With DFT (r2SCAN), we obtain for ordered Zn0.75Cd0.25S (space group Pm-3m) (remark: doubtful: the cell and its end members may not have kept one structure) an excess enthalpy over a mechanical mixture of Fm-3m CdS and Fm-3m ZnS of 49.05 meV/atom.